Calculated properties

crystal & symmetry & system & theory & result \\
\hline
Sc2BC2 & I4/mmm & - & r²SCAN & ρ_ph(300 K) along the best-conducting direction (r2SCAN) 12.17 μΩ cm; ratio of the largest to the smallest principal resistivity calculated with r2SCAN 2.49; ρ_ph(77 K) from Ziman's formula with r2SCAN 0.91 μΩ cm; phonon-limited TCR at 300 K 0.49 % per K; electron transport lifetime τ_tr at 300 K (Drude model, r2SCAN) 16.2 fs; plasma energy ħω_p (r2SCAN) 3.86 eV \\
ScAgCdP2 & P3m1 & - & r²SCAN+rVV10 & cell volume per atom 19.1 Å^3/atom \\
ordered LiRhSe1.5S0.5 & P3m1 & temperature: 300, bands: hse06, carriers: holes, doping: 19 & AMSET without the carriers' screening of phonons (r²SCAN's bands fitted to HSE06's, with spin-orbit coupling) & relative contribution of polar optical phonons to hole scattering in the pure crystal at 300 K 87 %; Fröhlich scattering rate for holes in the pristine material at 300 K 28.1 per ps; Seebeck coefficient calculated with AMSET at 300 K and a hole concentration of 10¹⁹ cm⁻³ 474 uV/K \\
ZrTi2S6 & P21/m & - & r²SCAN+rVV10 & static k value 72.0 \\